Computed values

PBEsol run on CaZnSnSe4 (Aem2) finished: harmonic average of the effective mass of holes over crystal directions = 1.838 m₀
r²SCAN+D3(BJ) run on SnSSe (C2/m), two-dimensional (2D) nanosheet, 2-layer slab finished: harmonic average of the effective mass of holes over crystal directions = 0.591 m₀
GLLB-SC run on Mo2S3Se (P21/m) finished: harmonic average of the effective mass of holes over crystal directions = 0.856 m₀
PBE run on InScGa2Al2N6 (Cm) (remark: doubtful) finished: harmonic average of the effective mass of holes over crystal directions = 0.681 m₀
PBE run on Sb3Al3P2As4 (Cm) (remark: doubtful: the gap is so narrow that the bands may be inverted) finished: harmonic average of the effective mass of holes over crystal directions = 0.194 m₀
PBEsol run on In2TeS (Pmn21) finished: harmonic average of the effective mass of holes over crystal directions = 0.662 m₀
optB88-vdW run on Cd2In3AlO8 (R-3m) (remark: doubtful) finished: harmonic average of the effective mass of holes over crystal directions = 1.663 m₀
PBE run on Sn3GeHf2N8 (Pm) (remark: doubtful) finished: harmonic average of the effective mass of holes over crystal directions = 1.423 m₀
optB88-vdW run on Sc5InN6 (C2/m) finished: harmonic average of the effective mass of holes over crystal directions = 0.470 m₀
PW91 run on CsRb3H4 (Pm-3m) finished: harmonic average of the effective mass of holes over crystal directions = 0.776 m₀
PBEsol run on SnSi2S6 (C2) (remark: doubtful) finished: harmonic average of the effective mass of holes over crystal directions = 2.017 m₀
PBE run on SnSi4C5 (Imm2) finished: harmonic average of the effective mass of holes over crystal directions = 0.594 m₀
rev-vdW-DF2 run on AlSe (C2/m), two-dimensional (2D) nanosheet, 3-layer slab finished: harmonic average of the effective mass of holes over crystal directions = 1.075 m₀
PBE run on Zr2PtNiSn2 (R3m) finished: harmonic average of the effective mass of holes over crystal directions = 0.586 m₀, arithmetic mean of the Voigt and Reuss shear moduli = 66.56 GPa, Hill Young's modulus E_H = 170.2 GPa, stiffness matrix element C11 = 214.7 GPa, stiffness matrix element C12 = 85.80 GPa
PBE run on SnPtS2Se2 (Pm), two-dimensional (2D) nanosheet, 1-layer-thick film finished: harmonic average of the effective mass of holes over crystal directions = 0.412 m₀
r²SCAN run on Sn5ZnO6 (Pm) finished: harmonic average of the effective mass of holes over crystal directions = 0.766 m₀